Simulation summary

Calculations on the band of the O-H stretch of weakly hydrogen-bonded OH bonded to Si (one mode per cell) at the reacting site after the step O-H* + Ru(EtCp)(dmpd) → O-Ru(dmpd)* + EtCpH (dmpd = 2,4-dimethylpentadienyl) on hydroxylated α-cristobalite SiO2(101) (single silanols, 4.9 OH/nm²) (cell covering 1.6 square nanometres) with r²SCAN+rVV10 (remark: the product may have lower forms) yield an average length of the stretching bonds of 0.980 Å, a bond-projected interatomic force constant in Cartesian coordinates of 40.5 eV/Å² and a hydrogen-bond length from H to the metal atom Ru of 2.480 Å.